Simulation summary

formula, symmetry, case, method, remark, result
tetragonal Be₂CuGaSe₄, I4̄2m, -, PBEsol+D3(BJ), -, elastic constant C13 64.69 GPa; elastic constant C33 119.4 GPa; elastic constant C44 52.93 GPa; Poisson's ratio (Hill average) 0.290; longitudinal speed of sound in a polycrystal 5.093 km/s; transverse speed of sound in a polycrystal 2.768 km/s
monoclinic PtAu₃, C2/m, -, r2SCAN+SOC, -, density of states within about 0.2 eV of the Fermi level 0.402 states/eV per atom; mean Fermi velocity 7.308 10⁵ m/s
α-Sn, Fd3̄m, +1% biaxial strain in the (110) plane, GFN1-xTB (tight binding), -, "energy relative to the unstrained cell 2.192 meV/atom; mean in-plane stress, positive in tension 0.966 GPa"
tetragonal ordered Ta₀.₅Nb₀.₅Mo₃, P4/mmm, +2% biaxial strain in the (100) plane, PET-MAD-S 1.6 (machine-learned potential), without LO-TO splitting, highest zone-center phonon frequency 226 cm⁻¹